* C5H9N2O8Y (No. 20): r2SCAN+rVV10 shifted to the HSE06 gap energy at which direct absorption first reaches 1 per micrometre 6.45 eV, calculated absorption onset energy minus bandgap 0.08 eV, energy at which direct absorption first reaches 10 per micrometre 6.78 eV, direct-transition absorption coefficient α(589 nm) 0.00 per μm, limiting efficiency of a 0.5-micrometre-thick solar cell based on the direct absorption spectrum 0.0 %
* CaErO(BO3) (No. 62): r2SCAN shifted to the HSE06 gap (remark: 4f levels left out) energy at which direct absorption first reaches 1 per micrometre 6.34 eV, calculated absorption onset energy minus bandgap 0.26 eV, energy at which direct absorption first reaches 10 per micrometre 7.81 eV, direct-transition absorption coefficient α(589 nm) 0.00 per μm, limiting efficiency of a 0.5-micrometre-thick solar cell based on the direct absorption spectrum 0.0 %
* Rb2MgCl4 (No. 139): r2SCAN+rVV10 shifted to the HSE06 gap energy at which direct absorption first reaches 1 per micrometre 6.60 eV, calculated absorption onset energy minus bandgap 0.24 eV, energy at which direct absorption first reaches 10 per micrometre 7.27 eV, direct-transition absorption coefficient α(589 nm) 0.00 per μm, limiting efficiency of a 0.5-micrometre-thick solar cell based on the direct absorption spectrum 0.0 %
* BeCr2PaO6 (P1): r2SCAN+U shifted to the HSE06 gap energy at which direct absorption first reaches 1 per micrometre 2.88 eV, calculated absorption onset energy minus bandgap 0.08 eV, energy at which direct absorption first reaches 10 per micrometre 3.26 eV, direct-transition absorption coefficient α(589 nm) 0.00 per μm, limiting efficiency of a 0.5-micrometre-thick solar cell based on the direct absorption spectrum 5.8 %
* Li2AgBiCl6 (No. 146): r2SCAN shifted to the HSE06 gap energy at which direct absorption first reaches 1 per micrometre 4.60 eV, calculated absorption onset energy minus bandgap 0.38 eV, energy at which direct absorption first reaches 10 per micrometre 4.76 eV, direct-transition absorption coefficient α(589 nm) 0.00 per μm, limiting efficiency of a 0.5-micrometre-thick solar cell based on the direct absorption spectrum 0.0 %
* Ba3CeMn2O9 (No. 164): r2SCAN+U shifted to the HSE06 gap energy at which direct absorption first reaches 1 per micrometre 3.04 eV, calculated absorption onset energy minus bandgap 0.06 eV, energy at which direct absorption first reaches 10 per micrometre 3.13 eV, direct-transition absorption coefficient α(589 nm) 0.00 per μm, limiting efficiency of a 0.5-micrometre-thick solar cell based on the direct absorption spectrum 4.3 %
* C13H11N3O2S (No. 2): r2SCAN+rVV10 shifted to the HSE06 gap energy at which direct absorption first reaches 1 per micrometre 4.10 eV, calculated absorption onset energy minus bandgap 0.08 eV, energy at which direct absorption first reaches 10 per micrometre 4.33 eV, direct-transition absorption coefficient α(589 nm) 0.00 per μm, limiting efficiency of a 0.5-micrometre-thick solar cell based on the direct absorption spectrum 0.0 %
* Cs2Li2SiS4 (No. 2): r2SCAN+rVV10 shifted to the HSE06 gap energy at which direct absorption first reaches 1 per micrometre 4.67 eV, calculated absorption onset energy minus bandgap 0.37 eV, energy at which direct absorption first reaches 10 per micrometre 4.99 eV, direct-transition absorption coefficient α(589 nm) 0.00 per μm, limiting efficiency of a 0.5-micrometre-thick solar cell based on the direct absorption spectrum 0.0 %
* Li2HgSI2 (No. 36): r2SCAN+rVV10 shifted to the HSE06 gap energy at which direct absorption first reaches 1 per micrometre 4.08 eV, calculated absorption onset energy minus bandgap 0.05 eV, energy at which direct absorption first reaches 10 per micrometre 4.34 eV, direct-transition absorption coefficient α(589 nm) 0.00 per μm, limiting efficiency of a 0.5-micrometre-thick solar cell based on the direct absorption spectrum 0.0 %
* hexagonal TlNiF3 (No. 194): r2SCAN+U shifted to the HSE06 gap energy at which direct absorption first reaches 1 per micrometre 5.20 eV, calculated absorption onset energy minus bandgap 0.11 eV, energy at which direct absorption first reaches 10 per micrometre 5.40 eV, direct-transition absorption coefficient α(589 nm) 0.00 per μm, limiting efficiency of a 0.5-micrometre-thick solar cell based on the direct absorption spectrum 0.0 %
* RbLiLa2O4 (No. 63): r2SCAN shifted to the HSE06 gap energy at which direct absorption first reaches 1 per micrometre 5.04 eV, calculated absorption onset energy minus bandgap 0.37 eV, energy at which direct absorption first reaches 10 per micrometre 5.87 eV, direct-transition absorption coefficient α(589 nm) 0.00 per μm, limiting efficiency of a 0.5-micrometre-thick solar cell based on the direct absorption spectrum 0.0 %
* CuCd(AsO4)(OH) (No. 62): r2SCAN shifted to the HSE06 gap energy at which direct absorption first reaches 1 per micrometre 3.53 eV, calculated absorption onset energy minus bandgap 0.11 eV, energy at which direct absorption first reaches 10 per micrometre 3.70 eV, direct-transition absorption coefficient α(589 nm) 0.00 per μm, limiting efficiency of a 0.5-micrometre-thick solar cell based on the direct absorption spectrum 1.2 %
* BaMnO(BO3) (Pnma): r2SCAN+U shifted to the HSE06 gap energy at which direct absorption first reaches 1 per micrometre 3.77 eV, calculated absorption onset energy minus bandgap 0.33 eV, energy at which direct absorption first reaches 10 per micrometre 4.18 eV, direct-transition absorption coefficient α(589 nm) 0.00 per μm, limiting efficiency of a 0.5-micrometre-thick solar cell based on the direct absorption spectrum 0.5 %
* Mn2VCl6 (No. 12): r2SCAN+U+rVV10 shifted to the HSE06 gap energy at which direct absorption first reaches 1 per micrometre 4.02 eV, calculated absorption onset energy minus bandgap 0.41 eV, energy at which direct absorption first reaches 10 per micrometre 6.48 eV, direct-transition absorption coefficient α(589 nm) 0.00 per μm, limiting efficiency of a 0.5-micrometre-thick solar cell based on the direct absorption spectrum 0.1 %
* CaC4O4 (I41/amd): r2SCAN shifted to the HSE06 gap energy at which direct absorption first reaches 1 per micrometre 5.50 eV, calculated absorption onset energy minus bandgap 0.06 eV, energy at which direct absorption first reaches 10 per micrometre 5.51 eV, direct-transition absorption coefficient α(589 nm) 0.00 per μm, limiting efficiency of a 0.5-micrometre-thick solar cell based on the direct absorption spectrum 0.0 %
* HgFe2Cl8 (No. 12): r2SCAN+U+rVV10 shifted to the HSE06 gap energy at which direct absorption first reaches 1 per micrometre 3.38 eV, calculated absorption onset energy minus bandgap 0.15 eV, energy at which direct absorption first reaches 10 per micrometre 3.56 eV, direct-transition absorption coefficient α(589 nm) 0.00 per μm, limiting efficiency of a 0.5-micrometre-thick solar cell based on the direct absorption spectrum 1.8 %